Simulation summary

Formula; System; Functional; Remark; Electron affinity (adiabatic) [eV]; E(neutral) − E(anion) at the anion's equilibrium geometry [eV]
gaseous SbH2(vinyl); name: dihydrido(vinyl)antimony; PBE0-D3(BJ)//ωB97X-D3(BJ); "not checked against measurements; the ion is at best metastable"; -0.41; 0.61